DFT results

Formula	Theory	Formation energy per atom [eV atom⁻¹]
zinc-blende BiIn	PET-OMat-S (machine-learned potential)	0.03